Simulation summary

| crystal | system | method | remark | ground-state IAO charge of Zn [e] |
|---|---|---|---|---|
| amorphous In3GaZn2O8 capped with amorphous HfO2 | Zn atom (bonded to 3 O at 1.82 to 1.93 Å; 3.4 Å from the defect's centre; 1.6 Å into the amorphous In3GaZn2O8 from the interface) at an O vacancy with 2 Al in place of 2 Hf beside it (charge 0; 1.1 Å into the amorphous HfO2 from the interface) in a stack | DFT-HSE06 | one small model of the interface; includes a wider rearrangement of the stack; atoms move off their sites | 1.52 |
| amorphous InGaZn4O7 capped with amorphous HfO2 | Zn atom (bonded to 4 O at 1.91 to 2.07 Å; 2.3 Å from the defect's centre; 1.5 Å into the amorphous HfO2 from the interface) at an O vacancy (charge +2; 3.1 Å into the amorphous HfO2 from the interface) in a stack | DFT-HSE06 | one small model of the interface; includes a wider rearrangement of the stack | 1.51 |